DFT results

Formula	Symmetry	Functional	Energy of formation [eV per atom]	experiment
Fe2CoAl2B2	Cmmm	DFT (r2SCAN)	-0.38	-
Ra3SrN2F2	Cm	DFT (r2SCAN)	-1.83	-
SrMg5Hg2	Immm	DFT (r2SCAN)	-0.27	-
Hg2SiSe2S2	C2	r2SCAN+rVV10	-0.41	-
Cu2MgSiSeS3	Cm	HSEsol	-0.83	-
MgV2O4	I4_1/a	r2SCAN+U	-2.70	-
Ti5Fe3	Im-3m	DFT (r2SCAN)	-0.09	-
Sr2Fe2Si2C	C2/m	DFT (r2SCAN)	-0.23	-
zincblende MgS	-	DFT (r2SCAN)	-1.65	MgS (Fm-3m): formation enthalpy -346 kJ/mol (298.15 K)
PbCd2Cl6	P-31m	r2SCAN+rVV10	-1.42	-
SrNi4Sn2	I4/mcm	DFT (r2SCAN)	-0.29	-
YMgCu4	F-43m	DFT (r2SCAN)	-0.22	-
Ca2TaMoO6	P21/c	r2SCAN+U	-3.10	-
Mg4Cu	P4/nbm	DFT (r2SCAN)	0.06	-
Ti2TcFe	Fm-3m	DFT (r2SCAN)	-0.37	-
TbThC	R3m	optB86b-vdW	-0.29	-
ErNiAl4	Cmcm	DFT (r2SCAN)	-0.58	-
Ca2Ce2H9	I4/mmm	DFT (r2SCAN)	-0.65	-
Y2Cl3	C2/m	DFT (r2SCAN)	-2.17	-
SrBr2	Pnma	DFT (r2SCAN)	-2.42	SrBr2 (P4/n): formation enthalpy -171 kcal/mol (298 K)
perovskite ScCrO3	-	r2SCAN+U+rVV10	-3.16	-
BaCa2MgSi2O8	P-3	DFT (r2SCAN)	-3.27	-
Sr3CaS4	Cmmm	r2SCAN+rVV10	-2.47	-
NiRhP	P4/nmm	DFT (r2SCAN)	-0.71	-